Computed values

Within LDA, NbSnAs (P4/nmm) is found to have a DOS near E_F (about ±0.2 eV) of 0.389 states/eV per atom.

CaTi2O4-type MgAl2O4 was studied in mBJ, where its theoretical lowest direct bandgap equals 7.035 eV.